Calculated properties

Calculations on the orthorhombic CaH2(001)/cubic InP(100) interface with r2SCAN+rVV10 with HSE06 band edges yield a ΔE_v (CaH2 relative to InP) of -1.66 eV and a ΔE_c (CaH2 relative to InP) of 1.09 eV.
Calculations on the cubic ScNiSb(110)/tetragonal Cu2HgSiTe4(110) interface, lattice match 2 with r2SCAN+rVV10 with HSE06 band edges yield a ΔE_v (ScNiSb relative to Cu2HgSiTe4) of 0.135 eV and a ΔE_c (ScNiSb relative to Cu2HgSiTe4) of -0.198 eV.
Calculations on trigonal PtSe2(0001)/trigonal La2O2Se(01-11) with r2SCAN+rVV10 (remark: this method failed a lab check: work of separation) yield an interfacial work of separation of 0.387 J m⁻².
Calculations on face-centered cubic Au(100) on a monoclinic CuNbO3(111) substrate, lattice match 3 with r2SCAN+rVV10 with HSE06 band edges (remark: this method failed a lab check: a barrier's change between two metals on one substrate) yield a Φ_Bn of 1.17 eV and a Φ_Bp of 1.07 eV.
With r2SCAN+rVV10, we obtain for tetragonal Pb2ZrTiO6(110) [perovskite (100)]/orthorhombic SiSe2(110), lattice match 2 an interfacial work of separation of 0.312 J m⁻², a shortest film–substrate distance of 2.88 angstrom and a dipole-induced potential shift at the interface of 0.250 eV.
With r2SCAN+rVV10 with HSE06 band edges, we obtain for CsCl-type YbPd(110) on a cubic CdSe(110) substrate (remark: this method failed a lab check: a barrier's change between two metals on one substrate) a Φ_Bn of -0.233 eV and a Φ_Bp of 1.62 eV.
With r2SCAN+rVV10, we obtain for rhombohedral Bi2Se3(0001)/monoclinic NdCuS2(001) an interfacial work of separation of 0.378 J m⁻², a shortest film–substrate distance of 2.61 angstrom and a dipole-induced potential shift at the interface of 0.379 eV.
Calculations on Cmcm Nb2B3(010) on R-3m Bi2Te3(0001) with r2SCAN+rVV10 (remark: this method failed a lab check: work of separation) yield an interfacial work of separation of 2.16 J m⁻².
With r2SCAN+rVV10, we obtain for tetragonal Ag2BaGeS4(001)/cubic PbSe(100) an interfacial work of separation of 0.392 J m⁻², a shortest film–substrate distance of 2.95 angstrom and a dipole-induced potential shift at the interface of 0.350 eV.
Calculations on TiAl/ZnSe(001) with DFT-r2SCAN yield a γ_int of 0.308 J m⁻².
With r2SCAN+rVV10, we obtain for Cmc21 Ag5SbS4(110) on Fd-3m C(111), fit 2 a shortest film–substrate distance of 1.83 angstrom.
With r2SCAN+rVV10 with HSE06 band edges, we obtain for the cubic BaF2(110)/bixbyite Lu2O3(110) interface a ΔE_v (BaF2 relative to Lu2O3) of -3.14 eV and a ΔE_c (BaF2 relative to Lu2O3) of -0.0165 eV.
Calculations on orthorhombic Ag3Sn(001)/B1 MgO(100) with r2SCAN+rVV10 yield a shortest film–substrate distance of 2.48 angstrom and a dipole-induced potential shift at the interface of 1.30 eV.
With r2SCAN+rVV10, we obtain for Pnma NiGe(001) on Cmcm TlI(010) a shortest film–substrate distance of 2.83 angstrom and a dipole-induced potential shift at the interface of 0.753 eV.
With r2SCAN+rVV10, we obtain for 3C-Ag(100)/tetragonal Ca4As2O(001) (remark: this method failed a lab check: work of separation) an interfacial work of separation of 1.04 J m⁻².
Calculations on a-ZrO2 with a Nb3Al metal gate with DFT-r2SCAN (remark: a learned potential made the glass; this method failed a lab check: effective work function on HfO₂) yield an effective gate work function φ_m,eff of 3.77 eV.
Calculations on the orthorhombic K2PtS2(011)/trigonal La2O3(01-11) interface with r2SCAN+rVV10 with HSE06 band edges yield a ΔE_v (K2PtS2 relative to La2O3) of 1.76 eV and a ΔE_c (K2PtS2 relative to La2O3) of -1.11 eV.
With DFT-r2SCAN, we obtain for Fe2TiSi [Fm-3m] a ρ_calc of 6.93 g/cm3, an energy relative to competing phases of -37 meV/atom and a cohesive energy per atom of 5.20 eV atom⁻¹.
With r2SCAN+rVV10 with HSE06 band edges, we obtain for Pmmm KAuO2(010) on P4mm BaTiO3(110) a ΔE_v (KAuO2 relative to BaTiO3) of 1.43 eV and a ΔE_c (KAuO2 relative to BaTiO3) of 1.04 eV.
With r2SCAN+rVV10, we obtain for 3C-Ag(111)/cubic Mo3Ga(110), lattice match 3 an interfacial work of separation of 2.96 J m⁻², a shortest film–substrate distance of 2.63 angstrom and a contact potential difference Φ(Ag) − Φ(Mo3Ga) of 0.655 eV.
Calculations on face-centered cubic Al(100)/cubic NdSe(100) with r2SCAN+rVV10 yield an interfacial work of separation of 1.42 J m⁻², a shortest film–substrate distance of 3.07 angstrom and a contact potential difference Φ(Al) − Φ(NdSe) of 1.74 eV.
Calculations on 1L-PtTeSe/1L-PbI2 with r2SCAN+rVV10 yield a binding energy E_b of 11.1 meV/Å^2, a d_int of 3.54 angstrom and an interface dipole (ID) of 0.153 eV.
With r2SCAN with HSE06 band edges, we obtain for Hf3Pb on amorphous ZrO2 (remark: a learned potential made the glass; doubtful) a Φ_Bp of 4.18 eV.
With DFT-r2SCAN, we obtain for Ni3Fe on amorphous ZrO2 (remark: a learned potential made the glass; this method failed a lab check: effective work function on HfO₂) an effective gate work function φ_m,eff of 4.38 eV.